With rev-vdW-DF2, we obtain for Mn substituting for Co in TaCo2Al [Fm-3m] (1 in 16) a density of states within about 0.4 eV of the Fermi energy of 0.555 states/eV per atom, a spin polarization P close to the Fermi level of 7.28 %, a net spin magnetisation per cell of 13.77 Bohr magnetons and a largest single-site spin moment (m_max) of 1.029 Bohr magnetons.